Simulation summary

MgSe2O7 (P-1) | r2SCAN meta-GGA | electronic contribution to the dielectric constant: 2.54 | ε0 − ε∞: 2.56 | refractive index (RI): 1.59 | double refraction: 0.059 | below-bandgap Fresnel reflectance: 0.053 | electronic contribution to the polarizability: 12.2 Å³ per formula unit
K3Au3Sb2 (R-3m) | HSE06 hybrid DFT | electronic contribution to the dielectric constant: 9.09 | refractive index (RI): 3.01 | double refraction: 0.294 | below-bandgap Fresnel reflectance: 0.252 | electronic contribution to the polarizability: 41.0 Å³ per formula unit
NaZn(CO3)(OH) (Pc, monoclinic) | r2SCAN meta-GGA | theoretical bandgap: 4.26 eV
La2NiCoO6 (R-3) | r²SCAN+U | La-projected mean phonon frequency: 128 cm^-1 | Ni-projected mean phonon frequency: 255 cm^-1 | Co-projected mean phonon frequency: 336 cm^-1 | O-projected mean phonon frequency: 381 cm^-1
BaAu2SnS4 (I222, orthorhombic), positive charge carriers (holes) | r²SCAN + SOC (remark: The undoped crystal's own electrons and holes change the coefficient by 10 μV/K or more up to 10¹⁸ per cm³ at 900 K, and the second set's often at heavier doping and lower temperature too. Those values hang on the gap, and on giving electrons and holes the same relaxation time. r2SCAN usually makes a gap too narrow. HSE06 gives these bands a gap of 1.46 eV) | Seebeck coefficient at 300 K and a carrier concentration of 1e+18 cm⁻³: 448 uV/K | Seebeck coefficient at 300 K and a carrier concentration of 1e+19 cm⁻³: 254 uV/K | Seebeck coefficient at 300 K and a carrier concentration of 1e+20 cm⁻³: 90 uV/K | Seebeck coefficient at 300 K and a carrier concentration of 1e+21 cm⁻³: 19 uV/K
perovskite BaZrS3 (Pnma, orthorhombic) | HSE06 + SOC | thermoelectric power of the undoped crystal at 900 K with density-of-states scattering: -927 uV/K
half-Heusler VRuSb (F-43m, cubic) | r2SCAN meta-GGA | vibrational frequency with the highest IR intensity: 239 cm^-1 | IR intensity of the most intense mode: 2376 km/mol | IR intensity summed over all modes: 3474 km/mol | highest polar LO phonon frequency: 305 cm^-1
CaWO4 (P2/c, monoclinic) | r2SCAN meta-GGA | electronic contribution to the dielectric constant: 3.91 | ε0 − ε∞: 9.77 | refractive index (RI): 1.98 | double refraction: 0.082 | below-bandgap Fresnel reflectance: 0.108 | electronic contribution to the polarizability: 8.96 Å³ per formula unit [experimental value: CaWO4 (I41/a): electronic permittivity = 3.4 (in the basal plane), refractive index = 1.92 (at 430 nm); CaWO4 (scheelite, I41/a): size of the birefringence = 0.017 (at 589 nm)]
Ba7Ge(BO3)6 (R-3, rhombohedral), at a temperature of 300 K | r2SCAN meta-GGA | frequency at 50% cumulative lattice thermal conductivity for 100 nm grains: 42 cm^-1 | frequency at 90% cumulative lattice thermal conductivity for 100 nm grains: 157 cm^-1
CaV4O10 (Pmm2) | r²SCAN+U and HSE06 | vibrational frequency with the highest IR intensity: 537 cm^-1 | IR intensity of the most intense mode: 5144 km/mol | IR intensity summed over all modes: 16974 km/mol | highest polar LO phonon frequency: 1096 cm^-1
La5Y3O12 (I212121, orthorhombic) | r2SCAN meta-GGA | highest polar LO phonon frequency: 568 cm^-1
SrIrCl6 (C2/c, monoclinic) | r²SCAN+rVV10 | phonon contribution to the Helmholtz free energy (T = 50 K): 32 meV atom⁻¹ | phonon contribution to the Helmholtz free energy (T = 100 K): 27 meV atom⁻¹ | phonon contribution to the Helmholtz free energy (T = 200 K): 6 meV atom⁻¹ | phonon contribution to the Helmholtz free energy (T = 298 K): -25 meV atom⁻¹ | phonon contribution to the Helmholtz free energy (T = 600 K): -163 meV atom⁻¹ | phonon contribution to the Helmholtz free energy (T = 1000 K): -405 meV atom⁻¹
Ba4WN4Cl2 (P21/m, monoclinic) | r²SCAN+rVV10 | theoretical spin-orbit-corrected direct band-gap energy: 2.66 eV
D022 NbAl3, at a temperature of 600 K | r2SCAN meta-GGA (remark: metallic, and in good metals electrons carry most of the heat; the lattice part leaves out scattering by electrons, so may be too high) | κ_lat: 15 W m⁻¹ K⁻¹ | lattice thermal conductivity κl in the absence of isotopic disorder: 15 W m⁻¹ K⁻¹ | lattice contribution to the thermal conductivity with 100 nm grains: 12 W m⁻¹ K⁻¹ | thermal diffusivity α (lattice only): 6.0 mm²/s | volumetric specific heat at constant volume: 2.53 MJ/(m³ K) | heat-capacity-weighted anharmonic linewidth (% of frequency): 1.1
NaSH (P21/m, monoclinic) | r2SCAN meta-GGA | V/N: 17.0 A^3/atom
rock-salt TbP | r²SCAN + SOC (remark: The undoped crystal's own electrons and holes change the coefficient by 10 μV/K or more up to 10²⁰ per cm³ at 300 K, up to 10²¹ at 600 K and up to 10²¹ at 900 K, and the second set's often at heavier doping and lower temperature too. Those values, of which some even have their sign reversed, hang on the overlap, and on giving electrons and holes the same relaxation time. r2SCAN can close a real gap. In the DFT code and without spin-orbit coupling, HSE06 gives these bands no gap) | 300 K conductivity-to-relaxation-time ratio (undoped): 75 ×10¹⁸ per Ω m s | 600 K conductivity-to-relaxation-time ratio (undoped): 77 ×10¹⁸ per Ω m s | 900 K conductivity-to-relaxation-time ratio (undoped): 80 ×10¹⁸ per Ω m s
La2MnVO6 (P21/c) | HSE06 hybrid DFT | electronic contribution to the dielectric constant: 5.38 | refractive index (RI): 2.32 | double refraction: 0.074 | below-bandgap Fresnel reflectance: 0.158 | electronic contribution to the polarizability: 17.7 Å³ per formula unit
Ta3Al2C (P4132, cubic) | r2SCAN meta-GGA (remark: without LO-TO splitting) | highest phonon wavenumber at q = 0 (without LO–TO splitting): 707 cm^-1
tetragonal spinel LiZnNbO4 (P4322) | r2SCAN meta-GGA (remark: signs depend on the cell's orientation) | r41 Pockels coefficient: 0.46 pm/V
CsFe3(SeO3)2F6 (P-3m1, trigonal) | r²SCAN+U and HSE06 | static dielectric constant: 8.9
SrZrN2 (R-3m) | r2SCAN meta-GGA | position of the strongest Raman peak: 598 cm^-1 | percent of the area under the Raman spectrum due to the strongest band: 62 | scattering efficiency of the strongest Raman line: 830 ×10⁻⁹ per cm per sr | total Raman scattering efficiency S: 1300 ×10⁻⁹ per cm per sr | average electronic dielectric constant: 9.07
Sr3Cu2Fe2O5Se2 (I4/mmm, tetragonal) | r2SCAN meta-GGA | dNN(Fe–O): 1.87 Å | dNN(Cu–Se): 2.50 Å | dNN(Sr–O): 2.53 Å
Sc3Ga5O12 (Ia-3d, cubic) | r2SCAN meta-GGA | square root of the per-axis mean-square displacement (MSD) of Sc at 298 K: 0.075 Å | square root of the per-axis mean-square displacement (MSD) of Ga at 298 K: 0.063 Å | square root of the per-axis mean-square displacement (MSD) of O at 298 K: 0.077 Å
Ni3Fe4(PO4)6 (P-1, triclinic) | r²SCAN+U | dNN(P–O): 1.49 Å | dNN(Fe–O): 1.87 Å | dNN(Ni–O): 1.99 Å
Zn2MnSbO6 (P1, triclinic) | r²SCAN+U | gravimetric heat capacity at constant volume (298 K): 0.474 kJ/(kg K)
wurtz-stannite Li2CdGeO4 | r2SCAN meta-GGA | rms displacement of Ge along the a axis at 298 K: 0.070 Å | √⟨u_b²⟩ of Ge at 298 K: 0.079 Å | Ge c-axis RMS displacement at 298 K: 0.078 Å | rms displacement of O along the a axis at 298 K: 0.088 Å | √⟨u_b²⟩ of O at 298 K: 0.095 Å | O c-axis RMS displacement at 298 K: 0.094 Å
tetragonal Bi4Ti3O12 | r2SCAN meta-GGA | dNN(Ti–O): 1.78 Å | dNN(Bi–O): 2.29 Å
CuCoZrS4 (Imma) | r²SCAN + SOC (remark: The undoped crystal's own electrons and holes change the coefficient by 10 μV/K or more up to 10¹⁸ per cm³ at 300 K, up to 10²⁰ at 600 K and up to 10²⁰ at 900 K, and the second set's often at heavier doping and lower temperature too. Those values, of which some even have their sign reversed, hang on the gap, and on giving electrons and holes the same relaxation time. r2SCAN usually makes a gap too narrow) | conductivity-to-relaxation-time ratio (undoped, c direction, 300 K): 0.010 ×10¹⁸ per Ω m s | conductivity-to-relaxation-time ratio (undoped, c direction, 600 K): 0.55 ×10¹⁸ per Ω m s | conductivity-to-relaxation-time ratio (undoped, c direction, 900 K): 2.5 ×10¹⁸ per Ω m s
ZnSc2Se4 (Fd-3m) | r2SCAN meta-GGA | energy above the convex hull: 14 meV atom⁻¹ | E_coh: 4.44 eV atom⁻¹ | crystallographic density Dx: 4.70 g/cm^3
ordered Mg0.5Zn0.5Se (R3m, rhombohedral), conduction-band electrons | HSE06 + SOC | Seebeck coefficient at 900 K and a carrier concentration of 1e+18 cm⁻³: -408 uV/K | Seebeck coefficient at 900 K and a carrier concentration of 1e+19 cm⁻³: -218 uV/K | Seebeck coefficient at 900 K and a carrier concentration of 1e+20 cm⁻³: -76 uV/K
ordered Sr0.2Ca0.8Te (I4/mmm, tetragonal), positive charge carriers (holes) | HSE06 + SOC | Seebeck coefficient at 900 K and a carrier concentration of 1e+18 cm⁻³: 589 uV/K | Seebeck coefficient at 900 K and a carrier concentration of 1e+19 cm⁻³: 392 uV/K | Seebeck coefficient at 900 K and a carrier concentration of 1e+20 cm⁻³: 202 uV/K | Seebeck coefficient at 900 K and a carrier concentration of 1e+21 cm⁻³: 69 uV/K
Cu4O3 (I41/amd), at 600 K | r2SCAN meta-GGA | 100 × F_cubic/F_harmonic at classical thermal displacements: 29 | Γ_4ph as a percentage of Γ_total for heat-carrying phonons: 24 | percentage of lattice thermal conductivity from wave-like tunnelling: 7